Computed values

clean Cu(111) surface, C atom (in C3H7Cl2Si; bonded to 3 H and C) of reacted Si(nPr)Cl3 (split into C3H7Cl2Si (on Cu) and Cl (on Cu)), adsorbed at a surface density of 1.14 × 10¹⁴ per cm² by RPBE ΔSCF on r²SCAN+rVV10 geometries (remark: not checked against measurements; other products may be lower; the hole is probably overscreened in this small cell; a charge-transfer final state, so the main line may lie higher) => core-level C 1s binding-energy shift (relative to C bonded to 3 H and C in gaseous Si(nPr)Cl3, after adding the adsorbate-free surface's work function) -1.56 eV
gas-phase ion-pair formation e⁻ + GaMe3(AsH3) → GaMe3⁻ + AsH3⁺ + e⁻ by ωB97M-V//ωB97X-D3(BJ) (remark: not checked against measurements) => thermochemical threshold Eth(0 K) 10.11 eV
a-InGaZnO₄, O atom (bonded to 2 In and 2 Zn; 2.61 Å from the defect) at an O vacancy holding two H (charge +2; as one H on metal and a hydroxyl; the missing O was bonded to 1 In and 2 Ga; nearest metals Ga at 1.9 Å, Ga at 2.1 Å, In at 2.3 Å, Zn at 2.9 Å and Zn at 3.1 Å) by r2SCAN (remark: not checked against measurements; a learned potential made the glass; includes a lasting rearrangement of the glass; without the cell's charged background, about 0.2 eV higher per unit of positive charge; with the core hole its sign may differ) => initial-state O 1s core-level binding energy shift relative to the O average in the defect-free film 0.04 eV, initial-state O 1s core-level binding energy shift relative to the same atom in the defect-free structure -0.06 eV
gaseous tBuNH2, name: tert-butylamine by ωB97M-V//ωB97X-D3(BJ) => VIE 9.29 eV, adiabatic ionisation energy 8.53 eV
HCO(a) → CH(a) + O(a) on the Si-terminated (112) face of the tetragonal polymorph of WSi₂ by rev-vdW-DF2 => length of the breaking C-O bond in the transition state 2.07 Å, ν‡ (magnitude of the imaginary frequency, fixed slab) 304 cm^-1, Q_ads^TS (Bader, net) -2.26 e, ZPE correction to the forward barrier -0.06 eV
Si-terminated MnP-type NiSi(001) with a flat, clean surface, cut with its top layer 0.59 Å above the next (Ni) layer, primitive surface cell by r2SCAN (remark: the bare face reconstructs in a wider cell) => top interlayer relaxation Δd12 (negative = contraction) -23.7 %
V_O+NH near the interface of amorphous Al₂O₃ on amorphous InGaZnO₄, a-InGaZnO₄ side of interface 1, d = 0.2 Å by HSE06 (remark: one site in one model) => net magnetic moment (spin only) in charge state +2 0.00 Bohr magnetons
a single Al adatom on graphene, unreacted with the surface by PBEsol (remark: the same calculation in r2SCAN+rVV10 missed its lab check) => energy required to remove the adatom from the surface to vacuum as a free atom 1.26 eV